triclinic C₆H₁₂S₂ (space group P1̄) by r²SCAN+D3(BJ) (remark: doubtful) -> directionally averaged hole effective mass (harmonic mean) 5.200 m₀
orthorhombic Sc₂TaNbO₈ (space group Pnc2), -1.2% equibiaxial strain in (001) by HSE -> calculated electronic band gap 4.55 eV
trigonal CaLaNi₂Pb₂ (space group P3̄m1) by MACE-MPA-0 (machine-learned potential) -> volume per atom 23.4 Å^3/atom
orthorhombic Hf₃InP (space group Cmcm), [010] axis strained uniaxially by +2.4% by v2-sregTM -> density of states N(E) averaged over approximately EF ± 0.2 eV 0.702 states/eV per atom